First-principles data

compound, space group, case, theory, remark, result
Cu₄NaO₁₂Te₂Tl₃, C2/m, -, PBEsol+DMFT, not the ground state, largest local d moment surviving at long times in the paramagnet 0.872 μ_B; largest instantaneous d-electron local moment 0.948 μ_B
(101̄0)-oriented Al₄Fe₇Ga surface, P3̄m1, 7.0 Å film, PBEsol+DMFT, "doubtful: the cells may differ in a second way, such as a distortion that only some of them made, so their differences needn't come from the stated change", largest local d moment surviving at long times in the paramagnet 2.100 μ_B; largest instantaneous d-electron local moment 2.499 μ_B
Ni₂Si₂Zr, Fmmm, -, PBEsol+DMFT, -, largest local d moment surviving at long times in the paramagnet 0.050 μ_B; largest instantaneous d-electron local moment 0.966 μ_B; quasi-particle mass in units of the bare band mass 1.142
Co3Ni3GeSi5, Pmm2, -, PBEsol+DMFT, -, largest local d moment surviving at long times in the paramagnet 0.323 μ_B; largest instantaneous d-electron local moment 1.367 μ_B; quasi-particle mass in units of the bare band mass 1.583